At the ωB97X-D3(BJ) level, the gas-phase oxidative addition Rh(EtCp) + GeH4 → RhH(EtCp)(GeH3) shows a Rh partial charge in the first reactant (Hirshfeld scheme) of 0.23 e, a length of the reacting Ge–H bond in the second reactant of 1.53 Å, a Mayer's bond order for the reacting germanium-hydrogen bond in the second-listed reactant of 0.96 and a q(Ge) (Hirshfeld, second reactant) of 0.24 e.